rev-vdW-DF2 predicts that the reaction O2* → 2 O* on Rh(111) precovered with 6.0 CO per nm² (1.01 nm² cell) has a dTS(O–O) of the breaking bond of 1.71 Å, a magnitude of the imaginary vibrational wavenumber at the saddle point, slab kept rigid of 400 1/cm, a net Bader charge of the adsorbate at the transition state of -0.87 e and a ZPE correction to Ea,fwd of -0.03 eV.